Calculated properties

DFT-HSE06 run on LiBiF6 (space group R-3) finished: calculated bandgap energy = 5.18 eV
r2SCAN+U run on rhombohedral UCu3O6 (space group R-3) finished: calculated bandgap energy = 0.87 eV
DFT-HSE06 run on SrSnS3 (space group Pnma) finished: calculated bandgap energy = 1.61 eV
HSEsol run on monoclinic Sn2BiAgSe4 (space group P2/m) finished: calculated bandgap energy = 0.00 eV
r2SCAN+rVV10 run on Sr3AsN (space group Pnma) finished: calculated bandgap energy = 1.10 eV
DFT-HSE06 run on monoclinic PbBaRa (space group Pm) finished: calculated bandgap energy = 0.19 eV
GW (G0W0@r2SCAN) run on tetragonal Ba2OSe (space group P4/nmm), start: r²SCAN finished: calculated bandgap energy = 3.68 eV
an optimally tuned hybrid with spin-orbit coupling run on YBr3 (space group R-3) finished: calculated bandgap energy = 6.72 eV
DFT-HSE06 run on orthorhombic TaRbB2O6 (space group Pmn21) finished: calculated bandgap energy = 5.16 eV
DFT-PBE run on tetragonal PdNa2 (space group I4/mcm), spin polarization neglected finished: calculated bandgap energy = 0.00 eV
DFT-r2SCAN run on monoclinic LaNaS2 (space group P21/c) finished: calculated bandgap energy = 2.52 eV
r2SCAN+U run on BaLaCoO4 (space group P21) finished: calculated bandgap energy = 1.71 eV